Computed values

formula  symmetry  case  functional  N(E) within ~0.4 eV of EF [states/eV per atom]
Pt7LiCu4  Pmm2  on the lattice of Ni7LiCu4  HSE06 hybrid DFT  0.337